DFT results

| compound | symmetry | system | method | remark | result |
|---|---|---|---|---|---|
| AgZnAsO4 | I-4, no. 82 | - | r2SCAN+SOC | - | a-axis Seebeck coefficient αa (undoped, T = 900 K) -550 uV/K; intrinsic Seebeck coefficient along the c axis at 900 K -802 uV/K |
| SrC2O4·H2O | P-1, no. 2 | - | r2SCAN meta-GGA | has imaginary modes; without LO-TO splitting | highest Γ-point phonon frequency 3803 cm^-1 |
| La6Al2SiS14 | P3, no. 143 | n-type conduction | r2SCAN+SOC | - | Seebeck coefficient α for a doping density of 1e+18/cm³ at room temperature -544 uV/K; Seebeck coefficient α for a doping density of 1e+19/cm³ at room temperature -347 uV/K; Seebeck coefficient α for a doping density of 1e+20/cm³ at room temperature -162 uV/K; Seebeck coefficient α for a doping density of 1e+21/cm³ at room temperature -22 uV/K |
| copper zinc silicon selenide | I-4, no. 82 | n-type conduction | HSE06+SOC | - | Seebeck coefficient α for a doping density of 1e+18/cm³ at room temperature -255 uV/K; Seebeck coefficient α for a doping density of 1e+19/cm³ at room temperature -96 uV/K; Seebeck coefficient α for a doping density of 1e+20/cm³ at room temperature -37 uV/K |
| ordered Ba0.5Ca0.5HPO4 | P2_1/c, no. 14 | - | r2SCAN meta-GGA | - | rms displacement of H along the a axis at 298 K 0.153 Å; RMS atomic displacement (H, b axis, 298 K) 0.123 Å; root-mean-square displacement of hydrogen along the c axis at 298 K 0.148 Å; rms displacement of P along the a axis at 298 K 0.081 Å; RMS atomic displacement (P, b axis, 298 K) 0.078 Å; root-mean-square displacement of phosphorus along the c axis at 298 K 0.082 Å |
| yttrium hexacyanocobaltate(III) | P6_3/mmc, no. 194 | positive charge carriers (holes) | r2SCAN+SOC | The holes are so heavy that they may hop rather than move in bands, which the calculation assumes | Seebeck coefficient α for a doping density of 1e+18/cm³ at 900 K 811 uV/K; Seebeck coefficient α for a doping density of 1e+19/cm³ at 900 K 613 uV/K; Seebeck coefficient α for a doping density of 1e+20/cm³ at 900 K 415 uV/K; Seebeck coefficient α for a doping density of 1e+21/cm³ at 900 K 217 uV/K |
| lanthanum monosilicate | C2/c, no. 15 | n-type conduction | HSE06+SOC | - | Seebeck coefficient α for a doping density of 1e+18/cm³ at room temperature -438 uV/K; Seebeck coefficient α for a doping density of 1e+19/cm³ at room temperature -244 uV/K; Seebeck coefficient α for a doping density of 1e+20/cm³ at room temperature -88 uV/K; Seebeck coefficient α for a doping density of 1e+21/cm³ at room temperature -42 uV/K |
| LaTiSiO5 | C2/c, no. 15 | - | r2SCAN+U | without LO-TO splitting | highest Γ-point phonon frequency 943 cm^-1 |